Calculations on the MoF4···HF complex in the exit channel of the gas-phase abstraction reaction between MoF5 and atomic hydrogen (S = 1) with PW6B95-D3(BJ)//ωB97X-D3(BJ) (remark: not checked against measurements) yield a H_rel (298 K, separated reactants as zero) of -217.0 kJ/mol.
With PW6B95-D3(BJ)//ωB97X-D3(BJ), we obtain for an intermediate of the gas-phase reaction Si(CH3)3(N(CH3)2) + Si(NH2)4 → Si(CH3)3(NH2) + Si(NH2)3(N(CH3)2) (singlet, with both the old and the new bonds; second reactant: a molecular model of an amino group; surface modeled: silicon nitride) (remark: not checked against measurements) a H_rel (298 K, separated reactants as zero) of 93.2 kJ/mol.
With PW6B95-D3(BJ)//ωB97X-D3(BJ), we obtain for the prereaction complex for the addition MoO2Br2(g) + HCHO(g) → Mo(HCOO)(OH)Br2(g) (total electron spin 0) (remark: not checked against measurements) a H_rel (298 K, separated reactants as zero) of -28.2 kJ/mol.
With PBE0-D3(BJ)//ωB97X-D3(BJ), we obtain for the pre-reactive complex for the oxidative addition reaction Ru(CO)4 + NH3 → RuH(NH2)(CO)4 in the gas phase (total electron spin 0) (remark: not checked against measurements) a H_rel (298 K, separated reactants as zero) of -93.1 kJ/mol.